compound  symmetry  system  experiment  functional  remark  result
MgSi7As2  I-4m2  -  -  HSE06  -  computed smallest direct gap 0.70 eV; computed E_gap with SO coupling 0.68 eV
CaNbO3F  Pna2_1  -  -  HSE06  -  computed smallest direct gap 5.68 eV; mass density 4.27 g/cc
MgMn3O4  P6_3mc  -  -  r2SCAN+U  -  computed smallest direct gap 1.52 eV
BaTe2O7  P2/c  -  -  r2SCAN  -  computed smallest direct gap 2.65 eV
Sr5VSb4  R3  -  -  r2SCAN  -  computed smallest direct gap 0.26 eV
ZrVSbO7  Cmce  -  -  r2SCAN+rVV10  -  computed smallest direct gap 3.12 eV
CaMg2Te3  Pnma  -  -  r2SCAN  -  computed smallest direct gap 2.47 eV
Ba4Mn3O10  Cmce  -  -  HSE06  -  computed smallest direct gap 3.70 eV; computed E_gap with SO coupling 3.67 eV
CrHfTiO7  P-3  -  -  r2SCAN+rVV10  -  computed smallest direct gap 2.49 eV
CsTlGe2Te3  P2_13  -  -  HSE06  -  computed smallest direct gap 1.79 eV; computed E_gap with SO coupling 1.39 eV
NdMnAsO  P4/nmm  -  -  HSE06  4f levels left out  computed smallest direct gap 1.75 eV
Rb2K4CdP2Te  R-3m  -  -  HSE06  -  computed smallest direct gap 1.73 eV; computed E_gap with SO coupling 1.56 eV
Bi2Fe2O7  Ima2  -  -  HSE06  -  computed smallest direct gap 0.72 eV
C20H18O2N4  P-1  -  -  HSE06+D3  -  computed smallest direct gap 1.33 eV; mass density 1.33 g/cc; formation energy ΔE_cp relative to the most competing phases 389 meV atom⁻¹
Zn7Fe2O10  R3m  -  -  r2SCANh  -  computed smallest direct gap 2.57 eV; mass density 5.58 g/cc; formation energy ΔE_cp relative to the most competing phases 32 meV atom⁻¹
CrVSiO5  C2/c  -  -  HSE06  -  computed smallest direct gap 3.42 eV; mass density 4.00 g/cc; formation energy ΔE_cp relative to the most competing phases -1 meV atom⁻¹
Cs3W2Br9  P6_3/mmc  -  -  HSEsol  -  computed smallest direct gap 1.88 eV; mass density 5.33 g/cc; formation energy ΔE_cp relative to the most competing phases 38 meV atom⁻¹
NaLaCr2O4  P4/mmm  -  -  r2SCAN+U  -  computed smallest direct gap 1.60 eV; computed E_gap with SO coupling 1.24 eV
Ag2PtSe3  P-31m  spin-unpolarized  -  r2SCAN+rVV10  -  computed smallest direct gap 0.77 eV
VPS3  C2/m  -  -  HSE06  -  computed smallest direct gap 3.17 eV
breyite (CaSiO3)  -  -  -  HSE06  -  computed smallest direct gap 6.59 eV
Mn6TeO12  R-3  -  -  HSE06  -  computed smallest direct gap 2.18 eV
NaO2  Pnnm  -  density 2.25 g/cm³ (marcasite type (III), below -77 C)  r2SCANh  -  computed smallest direct gap 2.05 eV; mass density 2.32 g/cc; formation energy ΔE_cp relative to the most competing phases -48 meV atom⁻¹
Mg2BN2F  R-3m  -  -  HSE06  -  computed smallest direct gap 4.28 eV